{"compound": "a-Al2O3 (7.2 OH/nm²)", "system": "reaction O-H* + Ru(dmbd)(CO)3 → O-Ru(CO)3(dmbd·H)* (Ru(dmbd)(CO)3 = tricarbonyl(2,3-dimethylbutadiene)ruthenium), lateral cell area 1.11 nm², under 10 Pa of gas", "method": "transition-state theory on optB88-vdW//r2SCAN+rVV10", "remark": "r2SCAN+rVV10 missed its lab check on sticking probabilities; a lower path may exist; one patch of a glass that a learned potential made; the product can fall back, so it assumes a further step that takes 1 s; the slab has a lower form; with estimated vibrations", "log₁₀ of the net reaction rate per surface site (s⁻¹) at 150 °C, side reactions ignored": -8.9, "log₁₀ of the net reaction rate per surface site (s⁻¹) at 250 °C, side reactions ignored": -10.0, "log₁₀ of the net reaction rate per surface site (s⁻¹) at 350 °C, side reactions ignored": -10.7, "log₁₀ of the net reaction rate per surface site (s⁻¹) at 450 °C, side reactions ignored": -11.3}
{"compound": "β-Si3N4(0001) with 6.0 OH/nm² and 6.0 NH/nm²", "system": "reaction OH* + EtOH → OEt* + H2O (EtOH = ethanol), lateral cell area 1.50 nm², under 10 Pa of gas", "method": "transition-state theory on optB88-vdW//r2SCAN+rVV10", "remark": "r2SCAN+rVV10 missed its lab check on sticking probabilities; the slab has a lower form", "log₁₀ of the net reaction rate per surface site (s⁻¹) at 150 °C, side reactions ignored": -16.1, "log₁₀ of the net reaction rate per surface site (s⁻¹) at 250 °C, side reactions ignored": -13.1, "log₁₀ of the net reaction rate per surface site (s⁻¹) at 350 °C, side reactions ignored": -11.1, "log₁₀ of the net reaction rate per surface site (s⁻¹) at 450 °C, side reactions ignored": -9.6}
{"compound": "a-SiO2 (4.1 OH/nm²)", "system": "reaction O-H* + GeCl4 → O-GeCl3* + HCl, lateral cell area 1.45 nm², under 10 Pa of gas", "method": "transition-state theory on r2SCAN+rVV10", "remark": "this method missed its lab check on sticking probabilities; a higher saddle may lie on the way; one patch of a glass that a learned potential made; the adsorbed and transition states count from slightly different forms of the surface; the slab has a lower form", "log₁₀ of the net reaction rate per surface site (s⁻¹) at 150 °C, side reactions ignored": -4.7, "log₁₀ of the net reaction rate per surface site (s⁻¹) at 250 °C, side reactions ignored": -3.9, "log₁₀ of the net reaction rate per surface site (s⁻¹) at 350 °C, side reactions ignored": -3.3, "log₁₀ of the net reaction rate per surface site (s⁻¹) at 450 °C, side reactions ignored": -2.9}
{"compound": "amorphous HfO2 with 6.7 OH per nm²", "system": "reaction O-H* + HfCp2Cl2 → O-Hf(C5H5)2Cl* + HCl (HfCp2Cl2 = dichlorobis(cyclopentadienyl)hafnium) at a full inhibitor layer of (dimethylamino)trimethylsilane (bound by SiMe3(NMe2) + H* → SiC3H9* + C2H7N; 2.5 per nm²), less one molecule per cell,, 1.19 nm² cell, gas at 10 Pa", "method": "transition-state theory on optB88-vdW//r2SCAN+rVV10", "remark": "not checked against measurements; from a constrained structure, not a true saddle; one patch of a glass that a learned potential made; with estimated vibrations", "log₁₀ of the net reaction rate per surface site (s⁻¹) at 150 °C, side reactions ignored": -4.6, "log₁₀ of the net reaction rate per surface site (s⁻¹) at 250 °C, side reactions ignored": -3.2, "log₁₀ of the net reaction rate per surface site (s⁻¹) at 350 °C, side reactions ignored": -2.7}
{"compound": "bare (110) face of tungsten", "system": "reaction HfCp(NMe2)3 → C11H22HfN3* + H* (by C-H scission; HfCp(NMe2)3 = (cyclopentadienyl)tris(dimethylamido)hafnium) at a full inhibitor layer of acetylacetone (enol) (bound by Hacac → C5H7O2* + ½ H2; 2.7 per nm²), less one molecule per cell,, lateral cell area 1.48 nm², under 10 Pa of gas", "method": "transition-state theory on rev-vdW-DF2//r2SCAN+rVV10", "remark": "not checked against measurements; assumes that the H is carried off; with estimated vibrations", "log₁₀ of the net reaction rate per surface site (s⁻¹) at 150 °C, side reactions ignored": 0.0, "log₁₀ of the net reaction rate per surface site (s⁻¹) at 250 °C, side reactions ignored": 1.1, "log₁₀ of the net reaction rate per surface site (s⁻¹) at 350 °C, side reactions ignored": -0.2}
{"compound": "bare Ru(0001)", "system": "reaction [S]* + Ru(tmm)(CO)3 → [S]Ru(tmm)(CO)2* + CO (Ru(tmm)(CO)3 = tricarbonyl(trimethylenemethane)ruthenium) at a full inhibitor layer of benzenethiol (bound by PhSH → C6H5* + S* + ½ H2; 1.9 per nm²), 1.57 nm² cell, gas at 10 Pa", "method": "transition-state theory on r2SCAN+rVV10", "remark": "not checked against measurements; an unconfirmed saddle; with estimated vibrations", "log₁₀ of the net reaction rate per surface site (s⁻¹) at 150 °C, side reactions ignored": -11.8, "log₁₀ of the net reaction rate per surface site (s⁻¹) at 250 °C, side reactions ignored": -9.8, "log₁₀ of the net reaction rate per surface site (s⁻¹) at 350 °C, side reactions ignored": -8.4}
{"compound": "bare TiN(100)", "system": "reaction Mo(NtBu)2(NMe2)2 → Mo(NtBu)2(NMe2)* + NMe2* (Mo(NtBu)2(NMe2)2 = bis(tert-butylimido)bis(dimethylamido)molybdenum) at a full inhibitor layer of ethanol (bound by EtOH → C2H5O* + ½ H2; 6.7 per nm²), 1.78 nm² cell, gas at 10 Pa", "method": "transition-state theory on rev-vdW-DF2//r2SCAN+rVV10", "remark": "not checked against measurements; from a constrained structure, not a true saddle; the final products' energy is unknown; with estimated vibrations", "log₁₀ of the net reaction rate per surface site (s⁻¹) at 150 °C, side reactions ignored": -51.4, "log₁₀ of the net reaction rate per surface site (s⁻¹) at 250 °C, side reactions ignored": -43.0, "log₁₀ of the net reaction rate per surface site (s⁻¹) at 350 °C, side reactions ignored": -37.2}
{"compound": "bare (110) face of molybdenum", "system": "reaction HfCl4 → HfCl3* + Cl* at a full inhibitor layer of pyridine (bound by pyridine → C5H4N* + ½ H2; 4.6 per nm²), less one molecule per cell,, lateral cell area 1.54 nm², under 10 Pa of gas", "method": "transition-state theory on r2SCAN+rVV10", "remark": "not checked against measurements; an unconfirmed saddle; the inhibitors move aside, over an unknown barrier; the product can fall back, so it assumes a further step that takes 1 s; with estimated vibrations", "log₁₀ of the net reaction rate per surface site (s⁻¹) at 150 °C, side reactions ignored": -5.3, "log₁₀ of the net reaction rate per surface site (s⁻¹) at 250 °C, side reactions ignored": -4.4, "log₁₀ of the net reaction rate per surface site (s⁻¹) at 350 °C, side reactions ignored": -5.4}